DFT results

Calculations on the aqueous oxidation of the Si-Sb bond of SiH2(OH)-SbH2 (a cluster model of antimony-doped silicon) by H2O2 with HF (one-step oxidation mechanism, with 3 additional explicit waters, etchant as a preformed complex at 1 M) with PBE0-D3(BJ)/SMD//B3LYP-D4 (remark: this method missed its lab check) yield a Gibbs free energy of association of the separated reactants into the reactant complex at 25 °C of 11.6 kJ/mol, a transition-state Gibbs free energy relative to separated reactants, Si-O and Sb-O formation, Si-Sb and O-O cleavage and 3 H transfers at 25 °C of 81.0 kJ/mol and a ΔG(separated reactants → product complex) at 25 °C of -410.3 kJ/mol.
Calculations on the Si–Si bond-breaking reaction of NH₄⁺/F⁻ with SiHF₂-SiH₃, a cluster model for silicon, in water (3 extra explicit H2O, [preassociated etchant] = 1 M, associative mechanism) with ωB97M-V/SMD//B3LYP-D4 (remark: this method missed its lab check) yield a Gibbs free energy of association of the separated reactants into the reactant complex at 25 °C of 21.5 kJ/mol, a Gibbs energy of the first transition state relative to the separated reactants (Si-F forms and Si-O forms, 25 °C) of 51.5 kJ/mol, a Gibbs free energy at 25 °C of adduct intermediate Int1 referenced to the infinitely separated reactants of 12.0 kJ/mol, a Gibbs free energy of TS2 (Si–Si bond cleavage) relative to the separated reactants at 25 °C of 52.4 kJ/mol, a Gibbs energy of the 2nd intermediate with respect to the infinitely separated reactants at 25 °C (bond ruptured, new group attached to the centre) of 34.4 kJ/mol and a ΔG(separated reactants → product complex) at 25 °C of -138.8 kJ/mol.
Calculations on the aqueous cleavage of the Si-O bond of SiF3-OSi(OH)3 (a cluster model of SiO2) by H2O2 (keeping its O-O bond) (3 further explicit waters, etchant at 1 mol/L, associative path) with LC-ωPBE-D3(BJ)/SMD//B3LYP-D4 (remark: this method missed its lab check) yield a Gibbs free energy of association of the separated reactants into the reactant complex at 25 °C of 20.2 kJ/mol, a G(TS1) − G(separated reactants) for Si–O bond formation with H transfer at 25 °C of 29.0 kJ/mol, a Gibbs free energy at 25 °C of adduct intermediate Int1 referenced to the infinitely separated reactants of 23.1 kJ/mol, a free energy of the second transition state (formation of the Si–O bond) relative to the isolated reactants at 25 °C of 57.9 kJ/mol, a Gibbs free energy of the second intermediate (adduct) relative to the separated reactants at 25 °C of 42.7 kJ/mol and a relative Gibbs energy of the third transition state (hydrogen transfer, 25 °C, separated reactants = 0) of 48.2 kJ/mol.
Calculations on the reaction Si(SiH₃)F₂-SiH₃ + OH⁻ (Si-Si cleavage, aqueous, Si cluster model) (1 extra explicit H2O, 1 M etchant, associative mechanism) with r2SCAN-D4/SMD//B3LYP-D4 (remark: this method missed its lab check; with so few waters the separated reactants lie too high, so the etchant seems too reactive) yield a Gibbs free energy of association of the separated reactants into the reactant complex at 25 °C of 26.9 kJ/mol, a relative Gibbs energy of the intermediate adduct (25 °C, separated reactants taken as zero) of -82.1 kJ/mol, a G_rel(TS2) for Si-Si scission and H transfer (T = 25 °C, isolated reactants = 0) of -41.7 kJ/mol and a ΔG(separated reactants → product complex) at 25 °C of -186.6 kJ/mol.
Calculations on the aqueous cleavage of the Sn-O bond of Sn(CH3)(OH)2-OSn(OH)2CH3 (a cluster model of a tin-oxo resist) by Cl⁻ (3 added explicit waters, c(etchant) = 1 mol/L, via initial addition of the new group to the metal) with LC-ωPBE-D3(BJ)/SMD//B3LYP-D4 (remark: this method missed its lab check; includes the metal's uptake of water; the metal may hold too few waters; forms with a further bridge, which can be much lower, were left out) yield a Gibbs free energy of association of the separated reactants into the reactant complex at 25 °C of -6.2 kJ/mol, a free energy of the Sn–Cl bond-forming transition state TS1 relative to the isolated reactants at 25 °C of 2.3 kJ/mol, a relative free energy of TS2 at 25 °C (Sn-O cleavage, separated reactants taken as zero) of 2.5 kJ/mol and a ΔG(separated reactants → product complex) at 25 °C of -10.9 kJ/mol.
Calculations on the reaction in water in which ethaneperoxoic acid oxidizes the germanium cluster model Ge(GeH₃)F₂-H at its Ge–H bond (explicit solvation by 3 extra waters, 1 molar etchant, oxidation in more than one elementary step) with LC-ωPBE-D3(BJ)/SMD//B3LYP-D4 (remark: this method missed its lab check) yield a Gibbs free energy of association of the separated reactants into the reactant complex at 25 °C of 26.6 kJ/mol, a relative Gibbs energy of the intermediate adduct (25 °C, separated reactants taken as zero) of 43.1 kJ/mol, a ΔG(TS2) vs. separated reactants (O–H formation, Ge–H and O–O scission, H transfer, 25 °C) of 147.0 kJ/mol and a ΔG(separated reactants → product complex) at 25 °C of -370.0 kJ/mol.
Calculations on the oxidation of the Si-Si bond in the SiGe cluster model Si(OH)₃-Si(SiH₃)(GeH₃)₂ by aqueous H₂O₂ (explicit solvation by 3 extra waters, 1 molar etchant, oxidation in more than one elementary step) with PBE0-D3(BJ)/SMD//B3LYP-D4 (remark: this method missed its lab check) yield a Gibbs free energy of association of the separated reactants into the reactant complex at 25 °C of 6.0 kJ/mol, a G(TS1) − G(separated reactants) for Si–O bond formation with H transfer at 25 °C of 67.6 kJ/mol, a relative Gibbs energy of the intermediate adduct (25 °C, separated reactants taken as zero) of 65.2 kJ/mol, a free energy of the second transition state (formation of the Si-O bond, cleavage of the Si-Si and O-O bonds and 2 hydrogen transfers) with respect to the isolated reactants at 25 °C of 82.4 kJ/mol and a ΔG(separated reactants → product complex) at 25 °C of -485.8 kJ/mol.
Calculations on the aqueous cleavage of the Si-As bond of SiH2(OH)-AsH2 (a cluster model of arsenic-doped silicon) by acid hydrolysis with H3O⁺ (3 extra explicit H2O, [etchant] = 1 M, associative pathway) with LC-ωPBE-D3(BJ)/SMD//B3LYP-D4 (remark: this method missed its lab check; probably too high, as the hydronium must stay beside the bond) yield a Gibbs free energy of association of the separated reactants into the reactant complex at 25 °C of 32.0 kJ/mol, a Gibbs energy of the first transition state relative to the separated reactants, 2 H transfers, 25 °C of 76.9 kJ/mol, a relative Gibbs free energy of Int1 (bond unbroken, 25 °C, separated reactants = 0) of 52.8 kJ/mol, a Gibbs free energy of the second intermediate (adduct) relative to the separated reactants at 25 °C of 33.0 kJ/mol and a ΔG(separated reactants → product complex) at 25 °C of -24.5 kJ/mol.